OFR2 predicts that Hf2Mo [I4/mmm] has a DOS within ~0.2 eV of EF of 1.356 states/eV per atom and a mean Fermi velocity ⟨vF⟩ of 3.400 10⁵ m/s.
r2SCAN gives Ni2Au [Fd-3m] a DOS within ~0.2 eV of EF of 0.903 states/eV per atom, an intraband plasma frequency ωp (isotropic average) of 5.478 eV and a directionally averaged resistivity–mean free path product of 6.817 10⁻¹⁶ Ω m².
LDA predicts that Mo6IrAl [Pm-3] (remark: doubtful) has a DOS within ~0.2 eV of EF of 1.021 states/eV per atom.
r2SCAN+SOC predicts that V2Os [P-3m1] has a DOS within ~0.2 eV of EF of 0.499 states/eV per atom.
r2SCAN+SOC predicts that TiPt4Al3 [P4/mmm] (at the lattice parameters of TiRh4Al3) has a DOS within ~0.2 eV of EF of 0.480 states/eV per atom.
HSE06 gives YPtNi [Imma] a DOS within ~0.2 eV of EF of 0.381 states/eV per atom.
r2SCAN gives YTiPdCu [F-43m] a DOS within ~0.2 eV of EF of 0.971 states/eV per atom, a mean Fermi velocity ⟨vF⟩ of 3.321 10⁵ m/s, a spin polarization around the Fermi energy of 39.11 %, a max. atomic spin moment ms of 1.296 μB, an intraband plasma frequency ωp (isotropic average) of 4.856 eV and a directionally averaged resistivity–mean free path product of 10.86 10⁻¹⁶ Ω m².
SCAN predicts that PtCu2Al3 [Cmmm] has a DOS within ~0.2 eV of EF of 0.236 states/eV per atom.